Calculated properties

Q: What does HSE06 hybrid DFT give for trigonal HfSe₃SnTe (P3m1)?
A: The electronic density of states near the Fermi level (within about 0.2 eV) is 0.057 states/eV per atom.

Q: What does r2SCAN+SOC give for HfZrAsN (R3m)?
A: The electronic density of states near the Fermi level (within about 0.4 eV) is 0.111 states/eV per atom.

Q: What does HSE12 give for tetragonal Pb₃Si₅ (I4̄2m)?
A: The minimum optical phonon frequency ω_min at the Γ point (imaginary modes negative) is 55.98 1/cm.

Q: What does r2SCAN meta-GGA give for tetragonal Co₂DyTi₂ (I4/mmm) (uniaxial strain ∥ [100]: -1.5%)?
A: The atomic volume is 16.7 Å³ per atom.

Q: What does DFT (PBEsol) give for tetragonal Rh₃Sn (I4/mmm) ((100) biaxial strain, ε∥ = -3%, ε⊥ = 0) (remark: without LO-TO splitting)?
A: The highest Γ-point phonon frequency is 265 1/cm.

Q: What does mBEEF give for tetragonal Pt₈Zr (I4/mmm) (remark: doubtful: it includes the strain energy of another functional's geometry)?
A: The formation enthalpy is -0.53 eV/atom.

Task: estimate the r2SCAN+D3(BJ) result for rhombohedral Ca₂CdO₆W (R3).
Answer: mean high-frequency relative permittivity 4.289, direction-averaged n(0) 2.071 and ne − no -0.033

Task: estimate the DFT (PBEsol) result for tetragonal BiNa₃Se₄ (I4̄2m).
Answer: computed band gap Eg 0.81 eV

Q: What does r2SCAN-L give for cubic SiTi₃ (Pm3̄n)?
A: The atomic volume is 15.5 Å³ per atom.

Task: estimate the MACE-MPA-0 (machine-learned potential) result for tetragonal N₃O₄Si₂Y₃ (I4̄m2).
Answer: formation enthalpy -2.34 eV/atom

Task: estimate the r2SCAN meta-GGA result for CoSi (Pnma).
Answer: maximum first-shell bond length around cobalt 2.356 Å

Task: estimate the PET-OMat-S+D3(BJ) (machine-learned potential) result for hexagonal AgRbSe (P6₃/mmc).
Answer: atomic volume 29.1 Å³ per atom

Task: estimate the HSE06 hybrid DFT result for rhombohedral CaSnTe₂ (R3̄m).
Answer: atomic volume 32.8 Å³ per atom

Task: estimate the DFT (PBEsol) result for LiThNS (R-3m).
Answer: computed lowest direct band-gap energy E_dir 1.928 eV

Task: estimate the optB88-vdW result for Ge2S2SeTe (P3m1).
Answer: atomic volume 23.6 Å³ per atom

Q: What does rev-vdW-DF2 give for orthorhombic CNb₂ (Pnnm)?
A: The computed band gap Eg is 0.00 eV.
When NbC0.5 (alloy, orthorhombic) is measured, the band gap is 0 eV (a metal, no gap).

Task: estimate the HSE06 hybrid DFT result for rhombohedral AlN₅Sc₂Y₂ (R3̄m).
Answer: cell length a 3.242 Å, c-axis length 39.38 Å, density ρ 5.070 g/cm3 and mean nearest-neighbour distance 2.259 Å

Task: estimate the r2SCAN+D4 result for rhombohedral LiNTeTh (R3̄m).
Answer: formation enthalpy -1.68 eV/atom

Q: What does PET-OMat-S (machine-learned potential) give for tetragonal AsB₂N (P4̄m2) (at 8 GPa)?
A: The atomic volume is 9.4 Å³ per atom.

Q: What does PET-OMat-S (machine-learned potential) give for Si13C (I-4m2)?
A: The formation enthalpy is 0.12 eV/atom.

Task: estimate the DFT (PBEsol) result for trigonal AsGaInP (P3m1) (remark: without LO-TO splitting).
Answer: highest Γ-point phonon frequency 353 1/cm

Q: What does optPBE-vdW give for orthorhombic Li₄PRb₂Sb (Pmm2)?
A: The computed band gap Eg is 0.63 eV.

Q: What does DFT-LDA give for trigonal Pd₃Se₅Te (P3m1) (with the lattice vectors of Pt₃TeSe₅)?
A: The electronic density of states near the Fermi level (within about 0.2 eV) is 0.480 states/eV per atom.

Task: estimate the HSE06 hybrid DFT result for HfAuZn4 (P6/mmm).
Answer: electronic density of states near the Fermi level (within about 0.2 eV) 0.297 states/eV per atom